Be<sub>3</sub>SiAs<sub>2</sub>Se<sub>2</sub> [Pmc2<sub>1</sub>]
functional: r²SCAN
D<sub>calc</sub>: 4.16 g cm⁻³
energy relative to competing phases: 19 meV atom⁻¹
atomization energy per atom: 3.96 eV atom⁻¹

Ag<sub>2</sub>MgF<sub>8</sub> [P4/mcc]
functional: r²SCAN
D<sub>calc</sub>: 4.44 g cm⁻³
energy relative to competing phases: 25 meV atom⁻¹
atomization energy per atom: 3.19 eV atom⁻¹